DFT results

Within r²SCAN+rVV10, (1,3-cyclohexadiene)(methylcyclopentadienyl)iridium adsorbed on amorphous Si3N4 with surface densities of 4.3 NH2 and 4.3 NH per nm² (1.16 nm² cell) (remark: one patch of a glass that a learned potential made; the slab has a lower form) is found to have a shortest hydrogen–silicon distance, from the molecule to the surface of 2.94 Å and a net molecular charge in the adsorbed state (Bader partitioning) of -0.02 e. Within r²SCAN+rVV10, bis(tert-butylimido)bis(dimethylamido)molybdenum adsorbed on dimerized Si(100)-(2×1) surface saturated with one H atom per dimer atom (2.36 nm² cell) is found to have a shortest hydrogen–silicon distance, from the molecule to the surface of 3.19 Å.